Simulation summary

When a neutral F vacancy (5-fold site) in Cs2HgF5 in P4/mmm (32-atom cell, from the pure elements) is calculated with LDA, the defect formation energy is 1.35 eV.
We ran r2SCAN on a neutral O vacancy (1-fold site) in SrHfV2O8 in P-3m1 (36-atom cell, from the pure elements) and found that its defect formation energy is 4.75 eV.
We ran HSE06 on a neutral Y-on-In antisite (12-fold site) in YFeIn5 in P4/mmm (28-atom cell, from the pure elements) (remark: doubtful: it includes the strain energy of another functional's geometry) and found that its defect formation energy is -0.02 eV.
We ran PBEsol on a neutral vacancy on the Ru sublattice in FeRu2Nb in Fm-3m (32-atom cell, from the pure elements) and found that its defect formation energy is 1.80 eV.
When a neutral In-on-P antisite (site 1 of 3) in Ga5InP6 in P-4m2 (24-atom cell, from the pure elements) is calculated with HSE06 (remark: doubtful: it includes the strain energy of another functional's geometry), the defect formation energy is 3.43 eV.
We ran PBEsol on a neutral Mn vacancy in MnHfF6 in Fm-3m (32-atom cell, from the pure elements) and found that its defect formation energy is 5.38 eV.
We ran r2SCAN on a neutral vacancy on the Ga sublattice in GaTa6Sb in Pm-3 (32-atom cell, from the pure elements) and found that its defect formation energy is 4.70 eV.
When a neutral vacancy on the O sublattice (3-fold site) in FeB2O4 in C2/c (28-atom cell, from the pure elements) is calculated with HSE06 (remark: not the ground state), the defect formation energy is 6.69 eV.
We ran PET-OMat-S (machine-learned potential) on a neutral vacancy on the Hf sublattice (site 1 of 4) in ZrHf4S9Te in P3m1 (45-atom cell, from the pure elements) (remark: doubtful: it includes the strain energy of another functional's geometry) and found that its defect formation energy is 4.16 eV.
When a neutral Pd vacancy (4-fold site) in SrPd2GaSi in P4/nmm (40-atom cell, from the pure elements) is calculated with HSE06 (remark: doubtful: it includes the strain energy of another functional's geometry), the defect formation energy is 2.30 eV.
We ran r²SCAN+rVV10 on a neutral H interstitial defect in Pt3CrY2Si4 in P-4m2 (30-atom cell, from the pure elements) (remark: doubtful: it includes the strain energy of another functional's geometry) and found that its defect formation energy is 0.01 eV.
When a neutral Na-on-Tl antisite (next to 4 K, 2 Na and 6 Tl) in Tl13Na3K8 in R-3m (24-atom cell, from the pure elements) is calculated with PET-OMAD-S (machine-learned potential), the defect formation energy is 0.31 eV.
When a neutral vacancy on the P sublattice (3-fold site) in SrP4 in P21/c (30-atom cell, P-rich) is calculated with r²SCAN+D3(BJ)-ATM (remark: doubtful: it includes the strain energy of another functional's geometry), the defect formation energy is 1.56 eV.
When a neutral vacancy on the Te sublattice (site 3 of 4) in Hg3CdTe4 in R3m (32-atom cell, from the pure elements) is calculated with PBEsol+D3 (remark: doubtful: it includes the strain energy of another functional's geometry), the defect formation energy is 3.07 eV.
When a neutral Pd-on-Sc antisite (site 1 of 2) in Pd12NbSc3 in P4/mmm (32-atom cell, from the pure elements) is calculated with PBEsol, the defect formation energy is 3.66 eV.
When a neutral Ar interstitial defect in MnCaGe2O7 in C2 (33-atom cell, from the pure elements) is calculated with r2SCAN (remark: doubtful: the cell, or its vacuum, may be too small for this result), the defect formation energy is 4.46 eV.
When a neutral vacancy on the Cu sublattice in SnCu2SrSb2 in P-3m1 (24-atom cell, from the pure elements) is calculated with r²SCAN+SOC (remark: doubtful: it includes the strain energy of another functional's geometry), the defect formation energy is 0.01 eV.
When the neutral Ti self-interstitial in NbTiF6 in Fm-3m (32-atom cell, from the pure elements) is calculated with r2SCAN, the defect formation energy is 3.09 eV.
We ran PET-OMAD-S (machine-learned potential) on a neutral vacancy on the Pd sublattice in Pd2Sc3 in R-3 (30-atom cell, Sc-rich) and found that its defect formation energy is 0.59 eV.
When a neutral vacancy on the In sublattice in In2STe2 in Fdd2 (30-atom cell, from the pure elements) is calculated with HSE06, the defect formation energy is 2.39 eV.
We ran MACE-MPA-0 (machine-learned potential) on a neutral vacancy on the Hf sublattice in Al3CoHf2 in P63/mmc (36-atom cell, from the pure elements) and found that its defect formation energy is 2.63 eV.
We ran HSE06 on the neutral As self-interstitial in Al2PAs in P3m1 (64-atom cell, from the pure elements) (remark: doubtful: it includes the strain energy of another functional's geometry) and found that its defect formation energy is 3.72 eV.
When a neutral F interstitial defect in WCuBa2O6 in I4/mmm (30-atom cell, from the pure elements) is calculated with r²SCAN+D3(BJ)-ATM (remark: doubtful: it includes the strain energy of another functional's geometry), the defect formation energy is -0.13 eV.
We ran PET-OMat-S+D3(BJ) (machine-learned potential) on a neutral vacancy on the Rb sublattice (next to 1 Au and 5 Br) in AuRb4Br3 in Cmmm (32-atom cell, from the pure elements) and found that its defect formation energy is 2.69 eV.